Task: estimate the DFT (PBEsol) result for an individual Na atom on the (100) surface of Pd (remark: the same calculation in r2SCAN+rVV10 missed its lab check on barriers).
Answer: E$_d$ (hopping, easiest direction) 0.147 eV